Calculated properties

The reaction Ga-O + H2 → Ga-H + H-O of one molecule with one Ga-O bond in a-Ga₂O₃ (before the molecule approaches the Ga of one GaO5 unit, at a typical 1.84 Å bond whose leaving O is shared by 3 Ga at 99° and 129° to it) was studied in r2SCAN+rVV10 (remark: a learned potential made the glass), where its Bader charge of the attacked Ga equals 1.94 e and its Bader charge of the leaving O equals -1.28 e.